Computed values

Formula & Symmetry & Case & Functional & Bond length r(N–O) in the defect centre [Å] \\
\hline
o-hafnium oxide & No. 29 & complex formed by a scandium atom occupying a hafnium lattice site and a nitrogen atom occupying an oxygen lattice site, charge state +1, 3-fold coordinated O site, C1 symmetry & HSE06 at r2SCAN's lattice & 1.384 \\